Computed values

When GeSiN2O(001) surface (space group P21, No. 4) (19.2 Å thick layer) is calculated with WC, the valence band maximum below the vacuum level is 6.43 eV.